DFT results

Calculations on ordered CdSe₀.₅S₀.₅ [I-42d, tetragonal] with hybrid DFT (HSE06) yield a calculated band-gap energy of 1.75 eV.
Calculations on GaMg₂CuTe₄ [I-42m, tetragonal] with hybrid DFT (HSE06) yield a calculated band-gap energy of 1.90 eV.